Within ωB97X-D3(BJ), gaseous SeCl(NEt2)⁻ (doublet, in loosely held pieces, anion of: chloro(diethylamido)selenium) is found to have a distance between Se and Cl of 5.845 angstrom and a distance between Se and N of 1.775 angstrom.